Simulation summary

amorphous SiOCN with 11 at.% H (Si40O40N18C10H14 model), reaction Si-N + HCl → Si-Cl + H-N of one molecule with one Si-N bond, one 1.69 Å Si-N bond singled out for a low TS, attacked Si center bearing 2 O and 2 N, outgoing N attached to 1 H and 2 Si with its other bonds 117° and 135° from the one that breaks by r2SCAN+rVV10 (remark: the glass is a bond-switching model) → computed zone-centre energy gap of the cell prior to the molecule's arrival 4.34 eV, computed Γ-point electronic gap of the cell in the initial state (molecule in place, not yet reacted) 4.36 eV
hydrogenated amorphous silicon carbide (SiC:H) with 42% H (modelled as Si40C44H60), reaction Si-Si + HF → Si-F + H-Si of one molecule with one Si-Si bond, at one 2.48 Å bond picked as typical, with the attacked Si bonded to 3 C and 1 Si, and the leaving Si to 3 C and 1 Si at angles of 99°, 107° and 110° to the bond by PBE0-D3(BJ) on r2SCAN+rVV10 geometries (remark: the glass is a bond-switching model; the highest of 2 saddles) → computed E_LUMO − E_HOMO at Γ for the TS cell 4.26 eV
non-crystalline Y2O3, reaction Y-O + HF → Y-F + H-O of one molecule with one Y-O bond, one representative scissile bond (2.21 Å), attacked Y centre bound to 6 O, leaving-group O bound to 4 Y at 94°, 106° and 132° to the scissile bond by PBE0-D3(BJ) on r2SCAN+rVV10 geometries (remark: a learned potential made the glass) → computed zone-centre energy gap of the cell prior to the molecule's arrival 6.05 eV
amorphous AlN, reaction Al-N + HF → Al-F + H-N of one molecule with one Al-N bond, at one 2.09 Å bond picked for a low transition state, with the attacked Al bonded to 4 N, and the leaving N to 4 Al at angles of 107°, 107° and 130° to the bond by PBE0-D3(BJ) on r2SCAN+rVV10 geometries (remark: a learned potential made the glass; the molecule falls apart with no barrier) → computed zone-centre energy gap of the cell at the product geometry 4.48 eV